Computed values

| compound | system | functional | result |
|---|---|---|---|
| interstitial fluorine just below the Al/Sc-terminated (111) surface of Al3Sc | 9 F* per cell, areal density 10.3 nm⁻², weakest-binding one moved to its minimum-energy site in the first 2.15 Å under the surface, other F* staying adsorbed | rev-vdW-DF2 | frequency ν of the softest of the three localized F modes with the host held fixed 234 cm^-1; middle of three vibrational eigenfrequencies with only the F atom free to move 307 cm^-1; vibrational wavenumber of F in the frozen host (highest of its three modes) 348 cm^-1 |
| bare Mo(110) | HfCl4 adsorbed, 1.12 nm² cell, gas at 10 Pa | transition-state theory on r2SCAN+rVV10 | log10 θ_mol,eq (fractional, non-reactive) at 250 °C 0.0 |